Calculated properties

PET-OMat-S (machine-learned potential) predicts that Sc2AsSe (space group P63/mmc) (remark: without LO-TO splitting) has an ω_max(Γ) of 264 1/cm.
r²SCAN gives vanadium tetraphosphide (space group C2/c, no. 15) (-2.4% biaxial strain in the (100) plane) (remark: without LO-TO splitting) an ω_max(Γ) of 514 1/cm.
SevenNet-l3i5 (machine-learned potential) predicts that Cd5S3Se2 (space group I-4m2, no. 119) (+2% uniaxial strain along [001]) (remark: without LO-TO splitting) has an ω_max(Γ) of 260 1/cm.
r²SCAN gives Cd5HgSe4Te2 (space group P3m1, no. 156) (remark: without LO-TO splitting) an ω_max(Γ) of 193 1/cm.